First-principles data

[transition-state theory on r2SCAN+rVV10] amorphous SiO2 with 4.1 OH per nm², tricarbonyl(trimethylenemethane)ruthenium adsorbed on a full inhibitor layer of (dimethylamino)trimethylsilane (bound by SiMe3(NMe2) + H* → SiC3H9* + C2H7N; 2.8 per nm²), less one molecule per cell,, 1.45 nm² cell (remark: not checked against measurements; one patch of a glass that a learned potential made; the slab has a lower form; with estimated vibrations): activation energy for molecular desorption from the Arrhenius equation at 250 °C = 0.55 eV, log10 of the prefactor of molecular desorption in s⁻¹ at 250 °C = 17.6, log10 of the rate coefficient for molecular desorption in s⁻¹ at 150 °C = 11.0, log10 of the rate coefficient for molecular desorption in s⁻¹ at 250 °C = 12.3
[transition-state theory on ωB97M-V//r2SCAN+rVV10] amorphous Si₃N₄ with surface densities of 4.3 NH₂ and 4.3 NH per nm², H2O adsorbed on a full inhibitor layer of benzotriazole (bound by benzotriazole + NH2* → C6H4N3* + NH3; 3.4 per nm²), slab cell with a surface area of 1.16 nm² (remark: r2SCAN+rVV10 missed its lab check on layers' densities and losses; one patch of a glass that a learned potential made; the slab has a lower form): activation energy for molecular desorption from the Arrhenius equation at 250 °C = 0.48 eV, log10 of the rate coefficient for molecular desorption in s⁻¹ at 150 °C = 9.9, log10 of the rate coefficient for molecular desorption in s⁻¹ at 250 °C = 11.1, log10 of the rate coefficient for molecular desorption in s⁻¹ at 350 °C = 11.8, log10 of the rate coefficient for molecular desorption in s⁻¹ at 450 °C = 12.3
[transition-state theory on rev-vdW-DF2//r2SCAN+rVV10] clean (110) facet of W, Hf(NO3)4 adsorbed on a full inhibitor layer of acetic acid (bound by AcOH → C2H3O2* + ½ H2; 7.4 per nm²), slab cell with a surface area of 1.48 nm² (remark: not checked against measurements; its electronic state is in doubt; the adsorbed precursor is ionized, so this holds only at about one per cell; with estimated vibrations): activation energy for molecular desorption from the Arrhenius equation at 250 °C = 0.78 eV, log10 of the rate coefficient for molecular desorption in s⁻¹ at 150 °C = 8.3, log10 of the rate coefficient for molecular desorption in s⁻¹ at 250 °C = 10.1, log10 of the rate coefficient for molecular desorption in s⁻¹ at 350 °C = 11.3
[transition-state theory on r2SCAN+rVV10] clean (0001) facet of Ru, tricarbonyl(1,3-cyclohexadiene)ruthenium adsorbed on a full inhibitor layer of acetylacetone (enol) (bound by Hacac → C5H7O2* + ½ H2; 2.5 per nm²), slab cell with a surface area of 1.57 nm² (remark: not checked against measurements; with estimated vibrations): activation energy for molecular desorption from the Arrhenius equation at 250 °C = 0.68 eV, log10 of the prefactor of molecular desorption in s⁻¹ at 250 °C = 18.1, log10 of the rate coefficient for molecular desorption in s⁻¹ at 150 °C = 10.0, log10 of the rate coefficient for molecular desorption in s⁻¹ at 250 °C = 11.5, log10 of the rate coefficient for molecular desorption in s⁻¹ at 350 °C = 12.6